Computed values

Compound	Space group	Case	Theory	Remark	Result
ScInN2	R-3m	-0.5% biaxial strain in the (0001) plane	GGA-PBE	-	out-of-plane strain ε⊥ for the (0001) orientation 0.248 %
monoclinic CO2	C2	-4.5% biaxial strain in (001), no Poisson relaxation	GGA-PBEsol	-	computed VBM–CBM gap 7.83 eV
orthorhombic CuScF4	Cmmm	at p = 1 GPa	PET-OMat-S (machine-learned potential)	-	volume 14.1 Å³ per atom
antifluorite K2Se	Fm-3m	+1.5% biaxial strain in the (001) plane	GW (G0W0@PBE)	-	computed lowest direct band-gap energy E_dir 3.873 eV
WMoTe4	-	2D slab	LDA	-	ionization potential (IP) 4.96 eV
orthorhombic AlCu	Pmmn	-	EAM (force field)	doubtful: it relaxed to a cell whose proportions differ from the given one's by over 8%; without LO-TO splitting	highest-frequency Γ mode without LO–TO splitting 282 1/cm
Fe2Mn	P-3m1	-	PET-OMat-S (machine-learned potential)	not the ground state	incompressibility 67 GPa
2H-SiC	P63mc	-1.5% uniaxial strain along [11-20], other dimensions held	GFN1-xTB (tight binding)	-	E_strain 3.216 meV/atom; σ_uniaxial (tensile > 0) -6.134 GPa